Compound; Space group; experiment; Theory; Shear modulus [GPa]; Young's modulus [GPa]
Ag2 O4 Si1 Zn1; I-4; -; DFT-r2SCAN; 15; 43
AlAs (aluminum arsenide); P4_2/mnm; AlAs (F-43m): shear modulus = 42.4 GPa, Young's modulus = 116 GPa; r²SCAN+rVV10; 24; 64
intermetallic Pt2Au; P6_3/mmc; -; DFT-r2SCAN; 51; 142
B4 C3 W5; R3m; -; DFT-r2SCAN; 267; 645
TaV2O6 (tantalum vanadium oxide); P4_1; -; r²SCAN+U; 113; 290
MgTiVB2N2; R3m; -; DFT-r2SCAN; 187; 443
Ta9Ir8AuGa2Ge7; I-4m2; -; DFT-r2SCAN; 82; 218
Pb3Bi3InTe8 (lead bismuth indium telluride); R-3m; -; r²SCAN+rVV10; 14; 38
Li2ZrWN4 (lithium zirconium tungsten nitride); Pc; -; DFT-r2SCAN; 50; 128
V2H (vanadium hydride); C222; -; DFT-PBEsol; 45; 126
Al1 As1 O4; Cmcm; -; DFT-r2SCAN; 81; 198
intermetallic BaCuZn2; R-3m; -; DFT-PBEsol; 14; 37
TaW2Si6; C222; -; DFT-r2SCAN; 169; 404
Sr4Be2GeSi3O14; Cm; -; DFT-r2SCAN; 60; 152
half-Heusler LiMgP; F-43m; -; r²SCAN+rVV10; 47; 111
MgGa2SnP4 (magnesium gallium tin phosphide); I-4; -; DFT-r2SCAN; 41; 104
Ca2MgB2N4; I-42d; -; DFT-PBEsol; 39; 102
Na2Sn2S3 (sodium tin sulfide); Cm; -; DFT-r2SCAN; 14; 35
NaFe(SeO3)2; P-3m1; -; DFT-r2SCAN; 25; 64
CdTe2 (cadmium telluride); P-42_1m; -; r²SCAN+rVV10; 13; 33
intermetallic Rb4Pt; Cmcm; -; r²SCAN+rVV10; 3; 7
Sc2Mg2O (scandium magnesium oxide); Fd-3m; -; r²SCAN+rVV10; 35; 90
Be2 N4 Si1 W1; R3m; -; DFT-r2SCAN; 171; 420
Na2ScIn3Te6 (sodium scandium indium telluride); P-3m1; -; r²SCAN+rVV10; 22; 56